Calculated properties

| crystal | case | functional | ¹⁴N Fermi contact hyperfine constant [MHz] | axial part b of the ¹⁴N hyperfine interaction (A∥ = a_iso + 2b) [MHz] | ¹⁴N quadrupole coupling constant e²qQ/h [MHz] | Voronoi spin population of the atom [electrons] |
|---|---|---|---|---|---|---|
| h-BN | C_B–Al_B, at the measured lattice, charge 0, spin 1/2, about C1 symmetry, nucleus: N with 1 C at 1.40 Å and 2 B at 1.43 to 1.46 Å, 1.4 Å from the atom with the most spin | DD-PBE0 on HSE06 geometries | -2.32 | 1.58 | 2.07 | 0.031 |